First-principles data

With hybrid DFT (HSE06), we obtain for NiSiO3 (space group R-3) (-2.25% uniaxial strain along [0001], other dimensions held) a net magnetization of 0.40 μB/atom.
With MACE-MPA-0 (machine-learned potential), we obtain for orthorhombic In2Al2PSb3 (space group #25) a bulk modulus of 51 GPa.
Calculations on monoclinic Be2SnGeP2As2 (space group #5) with TPSS (remark: doubtful: it includes the strain energy of another functional's geometry) yield a ΔE_mix vs. I212121 BeSnPAs and I212121 BeGePAs of 10.88 meV/atom.
With MACE-MPA-0 (machine-learned potential), we obtain for tetragonal LiZrBi (space group #129) (lattice fixed to that of ScZrBi) a min. optical phonon freq. at Γ (imag. as negative) of 54.94 cm⁻¹.
With DFT (PBEsol), we obtain for rock-salt InN (space group Fm-3m) (+1.5% uniaxial strain along [110]) a min. optical phonon freq. at Γ (imag. as negative) of 246.3 cm⁻¹.
With DFT (r2SCAN), we obtain for trigonal CaMg5P4 (space group #164) ((0001)-plane biaxial strain: +2.4%, cell clamped out of plane) (remark: without LO-TO splitting) a highest optical phonon frequency at Γ of 349 cm⁻¹.
With DFT (r2SCAN), we obtain for orthorhombic BaAgInGa2 (space group #44) a heat of formation of -0.42 eV per atom.
Calculations on orthorhombic SrNiSiGe2 (space group #42) with DFT (r2SCAN) yield a length of lattice vector a of 6.121 Å, a b lattice parameter of 6.125 Å, a cell length c of 9.781 Å, a ρ of 5.790 g/cm3, an average nearest-neighbor distance ⟨dNN⟩ of 2.516 Å and a mean interatomic distance between silicon and its 4 nearest neighbouring atoms of 2.564 Å.